Simulation summary

rhombohedral CoIr$_3$Sb$_4$Te$_4$ in R3, -2.4% isotropic strain within the (0001) plane by DFT-HSE06 => volume 20.8 Å³ per atom
tetragonal Zn$_2$SnPbSb$_4$ in I$\bar{4}$, under an applied pressure of 3 GPa by DFT-r2SCAN => volume 30.4 Å³ per atom
hexagonal CdAgBi in P6$_3$mc by DFT-r2SCAN => volume 25.6 Å³ per atom
monoclinic ZrTe$_2$S$_6$ in C2/m, -2% isotropic strain within the (001) plane by HSE06+D3(BJ) => volume 22.3 Å³ per atom